First-principles data

formula  case  theory  remark  energy change on filling the oxygen vacancy from ½F2 (charge 0 before and +1 after, Fermi level at the conduction band edge, negative if favourable) [eV]  energy change on filling the oxygen vacancy from ½F2 (charge +2 before and +1 after, Fermi level at the conduction band edge, negative if favourable) [eV]
low-density amorphous InGaZnO4 (4.75 g/cm³) with one O atom replaced by F  at an O site originally bonded to Ga at 1.80 Å, Zn at 1.91 Å, Zn at 2.10 Å  HSE06 hybrid DFT  a learned potential made the glass; not checked against measurements; one site in one model  -3.84  -5.90